Computed values

slab model of the tetragonal HfO<sub>2</sub> (110) surface (P42/nmc, free-standing, 6 cation layers), indexed on a 3.6 × 3.6 × 5.2 Å cell, with 1 × (O replaced by 2 F) on each face per 26 Å² cell / r2SCAN on r2SCAN+rVV10 geometries (remark: not checked against measurements; it may have no barrier to the lower form; only metastable) / surface energy (mean of both faces, relative to the crystal and free HF and H2O at 0 K): 0.32 J/m² / energy relative to the bulk monoclinic (P21/c) phase and free HF and H2O at 0 K: 234.9 meV per cation / magnitude of the difference between its faces' vacuum levels: 0.13 eV